Computed values

[LDA on rescaled PBEsol geometries] Rh (Fm-3m), (100) surface, unreconstructed (remark: not checked against measurements): E_vac − EF = 5.5 eV; vs experiment: work function 5.3 eV (single crystal, (100) face, recommended from several methods)
[RPBE] Ir(110)-(1×2), with missing rows: E_vac − EF = 5.0 eV
[RPBE] Al/Cu(100) surface alloy with 0.25 ML Al in the top layer (remark: the added element's arrangement is assumed): E_vac − EF = 4.3 eV
[r²SCAN+rVV10 on rescaled PBEsol geometries] MoSi2, (320) surface, C11b structure, unreconstructed, vicinal to (110) (remark: not checked against measurements): E_vac − EF = 4.5 eV